Formula; Symmetry; System; Functional; Remark; Result; expt.
tetragonal Ni4AuGa3; P4/mmm; neutral gold monovacancy (V_Au), 32-atom cell; HSE06; -; DOS within ~0.4 eV of E_F 0.372 states/eV per atom; -
cubic MgCo6GaC2; Fm-3m; neutral gallium monovacancy (V_Ga), 40-atom cell; r2SCAN+rVV10; -; "DOS within ~0.4 eV of E_F 0.562 states/eV per atom; spin polarization near the Fermi level -13.47 %; total magnetic moment per cell 15.96 Bohr magnetons; highest spin magnetic moment among all atomic sites 1.109 Bohr magnetons"; -
cubic Ba2TaRuO6; Fm-3m; substitutional antimony on the tantalum site (Sb_Ta), 1 in 4; LDA; -; "DOS within ~0.4 eV of E_F 0.453 states/eV per atom; spin polarization near the Fermi level -19.78 %; total magnetic moment per cell 2.608 Bohr magnetons; highest spin magnetic moment among all atomic sites 0.517 Bohr magnetons"; -
monoclinic Cu4Al; C2/m; -; LDA; -; DOS within ~0.4 eV of E_F 0.312 states/eV per atom; -
TiAl3-type TaPd3; -; -; r2SCAN-L; -; DOS within ~0.4 eV of E_F 0.400 states/eV per atom; -
trigonal SrCuTeO6; P312; neutral tellurium self-interstitial (Te_i), 27-atom cell; PBEsol; -; "DOS within ~0.4 eV of E_F 0.178 states/eV per atom; spin polarization near the Fermi level -74.62 %; total magnetic moment per cell 3 Bohr magnetons; highest spin magnetic moment among all atomic sites 0.700 Bohr magnetons"; -
trigonal Nb3WSi2C6; P3m1; substitutional gallium on the silicon site (Ga_Si) (site 1 of 2), 1 in 6; r2SCAN+SOC; -; DOS within ~0.4 eV of E_F 0.388 states/eV per atom; -
Au3In3Sb; R-3; -; HSE12s; -; DOS within ~0.4 eV of E_F 0.318 states/eV per atom; -
rhombohedral W3PN2; R32; -; r2SCAN-L; -; DOS within ~0.4 eV of E_F 0.576 states/eV per atom; -
CaPt2AlGe; P4/nmm; Pb substituting for Al, 10% Pb; HSE12; -; DOS within ~0.4 eV of E_F 0.407 states/eV per atom; -
AuBi2As; R3m; Pb substituting for As, 1 in 7; optPBE-vdW; -; DOS within ~0.4 eV of E_F 0.458 states/eV per atom; -
cubic PuH2; Fm-3m; substitutional lanthanum on the plutonium site (La_Pu), 1 in 8; r2SCAN; not the ground state; "DOS within ~0.4 eV of E_F 0.762 states/eV per atom; spin polarization near the Fermi level 65.74 %; total magnetic moment per cell 37.34 Bohr magnetons; highest spin magnetic moment among all atomic sites 5.283 Bohr magnetons"; -
TaSnSSe3; P3m1; neutral Sn-on-S antisite, 24-atom cell; LDA; -; DOS within ~0.4 eV of E_F 0.379 states/eV per atom; -
Pd3Te8; R-3; -; optPBE-vdW; -; DOS within ~0.4 eV of E_F 0.531 states/eV per atom; -
cubic ZrTa2; Fd-3m; neutral hydrogen interstitial (H_i), 24-atom cell; HSE03; -; DOS within ~0.4 eV of E_F 1.548 states/eV per atom; -
hexagonal Au3Ag2In; P-6m2; neutral indium on the silver site (In_Ag), 24-atom cell; PBEsol+D3(BJ); -; DOS within ~0.4 eV of E_F 0.292 states/eV per atom; -
hexagonal ZrAu3Al2; P63/mmc; substitutional palladium on the gold site (Pd_Au) (11-fold site), 1 in 18; r2SCAN-L; -; DOS within ~0.4 eV of E_F 0.426 states/eV per atom; -
Sr2Pd4Zn3In; P-4m2; -; OFR2; -; DOS within ~0.4 eV of E_F 0.384 states/eV per atom; -
rhombohedral Au6Zn8Sn; R-3; substitutional gallium on the zinc site (Ga_Zn) (6-fold site), 1 in 16; HSE06; doubtful; DOS within ~0.4 eV of E_F 0.208 states/eV per atom; -
cubic Y3AlO; Pm-3m; substitutional lanthanum on the yttrium site (La_Y), 1 in 24; BEEF-vdW; -; DOS within ~0.4 eV of E_F 0.602 states/eV per atom; -
tetragonal Ru7CuAl6; P4/mmm; substitutional germanium on the aluminum site (Ge_Al) (site 2 of 3), 8.33% Ge; BEEF-vdW; -; DOS within ~0.4 eV of E_F 0.859 states/eV per atom; -
orthorhombic Ca6IrAg5; Cmmm; -; HSEsol; -; DOS within ~0.4 eV of E_F 0.470 states/eV per atom; -
SnSi5; P3m1; Al substituting for Si (site 1 of 10), 1 in 30; LDA; -; DOS within ~0.4 eV of E_F 0.112 states/eV per atom; -
trigonal IrPt4Ni7; P-3m1; -; r2SCAN; -; "DOS within ~0.4 eV of E_F 0.960 states/eV per atom; spin polarization near the Fermi level -50.48 %; highest spin magnetic moment among all atomic sites 0.945 Bohr magnetons"; -
Ni7Sn; P-6m2; Au substituting for Ni (site 1 of 3), 1 in 21; r2SCAN; -; "DOS within ~0.4 eV of E_F 1.058 states/eV per atom; spin polarization near the Fermi level -60.54 %; total magnetic moment per cell 9.934 Bohr magnetons; highest spin magnetic moment among all atomic sites 0.855 Bohr magnetons"; -
tetragonal YRh4NiGa2; P4/mmm; -; r2SCAN; -; "DOS within ~0.4 eV of E_F 0.455 states/eV per atom; spin polarization near the Fermi level -42.96 %; highest spin magnetic moment among all atomic sites 1.008 Bohr magnetons"; -
tetragonal MgHf3Pd4; P4/mmm; neutral hafnium monovacancy (V_Hf) (site 1 of 3), 32-atom cell; PBEsol; -; DOS within ~0.4 eV of E_F 0.693 states/eV per atom; -
tetragonal UPS; P4/nmm; -; mBEEF; -; "DOS within ~0.4 eV of E_F 1.392 states/eV per atom; spin polarization near the Fermi level 81.36 %; highest spin magnetic moment among all atomic sites 2.214 Bohr magnetons"; ordered moment 1.6 μB (ZrSiS type, for U)
cubic LiMgPtSb; F-43m; -; r2SCAN; -; DOS within ~0.4 eV of E_F 0.110 states/eV per atom; -
MnRh2Ga; Fm-3m; -; LDA; -; "DOS within ~0.4 eV of E_F 0.622 states/eV per atom; spin polarization near the Fermi level 76.76 %; highest spin magnetic moment among all atomic sites 3.253 Bohr magnetons"; -
orthorhombic ZrWGe; Pnma; neutral helium interstitial (He_i), 24-atom cell; HSE03; -; DOS within ~0.4 eV of E_F 0.354 states/eV per atom; -
InAl5N3P3; P3m1; -; HSE12+SOC; -; DOS within ~0.4 eV of E_F 0.041 states/eV per atom; -